As4Te3S3 (Cm) / r2SCAN-L (remark: doubtful: it includes the strain energy of another functional's geometry) / formation energy: 0.0 eV/atom
monoclinic La₂Zr₂SiO₉ (C2/m) / PBEsol / formation energy: -3.4 eV/atom
monoclinic CuP₂MoSe₆ (C2/c) / rev-vdW-DF2 / formation energy: -0.1 eV/atom
orthorhombic Lu₂S₂Te (Immm) / PBEsol / formation energy: -1.8 eV/atom
tetragonal Ru-Pt-Ni-Al compound Ru₂PtNiAl₄ (P4mm) / PBEsol / formation energy: -0.8 eV/atom
rhombohedral Sn₂HfGeO₆ (R3) / LDA (remark: doubtful: it includes the strain energy of another functional's geometry) / formation energy: -2.3 eV/atom
CoCu4Al7 (Cmm2) / r²SCAN / formation energy: -0.1 eV/atom
tetragonal Cr-Rh-Ru-Al compound CrRh₄RuAl₂ (P4/mmm) / r²SCAN / formation energy: -0.5 eV/atom
orthorhombic TiVGe₂Si₂ (F222) / r²SCAN / formation energy: -0.3 eV/atom
tetragonal Ag₃Zn₂F₇ (silver zinc fluoride) (I4/mmm) / PET-MAD-S 1.6 (machine-learned potential) / formation energy: -1.9 eV/atom
triclinic C₁₇Fe₅NiO₁₆ (P1̄) / r2SCAN+D3(BJ) (remark: doubtful: the cell isn't fully relaxed) / formation energy: -0.7 eV/atom
MgGeS3 (C2/c) / PBEsol / formation energy: -0.8 eV/atom
orthorhombic Ti-In compound Ti₃In₅ (Cmmm) / r2SCAN+SOC / formation energy: -0.2 eV/atom
monoclinic InGaAl₃O₈ (indium gallium aluminum oxide) (Cm) / PBEsol / formation energy: -2.4 eV/atom
tetragonal Hg-Sn-Bi compound HgSnBi (I4mm) / mBEEF (remark: doubtful: it relaxed to a cell whose proportions differ from the given one's by over 8%) / formation energy: 0.2 eV/atom
rhombohedral KReBr₆ (potassium rhenium bromide) (R3̄) / PBEsol / formation energy: -0.8 eV/atom
PtNi4Zn (Cmmm), spins ferromagnetic / r2SCAN-L (remark: doubtful: it includes the strain energy of another functional's geometry) / formation energy: -0.1 eV/atom
trigonal Ta-Ti-Pt-Al compound TaTiPtAl₃ (P3̄m1), ordered, space group P3̄m1, 62% unlike pairs / vdW-DF3-opt1 (remark: doubtful: it includes the strain energy of another functional's geometry) / formation energy: -0.6 eV/atom
hexagonal ScV₂B₆ (scandium vanadium boride) (P6/mmm) / LDA (remark: doubtful: it includes the strain energy of another functional's geometry) / formation energy: -0.9 eV/atom
TaGe (Immm) / r²SCAN / formation energy: -0.2 eV/atom
monoclinic Y₆ScInN₈ (yttrium scandium indium nitride) (C2/m) / optB88-vdW (remark: doubtful: it includes the strain energy of another functional's geometry) / formation energy: -2.0 eV/atom
tetragonal Ti₃P (titanium phosphide) (I4̄) / PBEsol / formation energy: -0.9 eV/atom
rhombohedral Be₂Zn₂STe₃ (R3m) / LDA (remark: doubtful: it includes the strain energy of another functional's geometry) / formation energy: -0.5 eV/atom
tetragonal Li₂MgGeS₄ (I4̄) / RPA@r2SCAN / formation energy: -1.3 eV/atom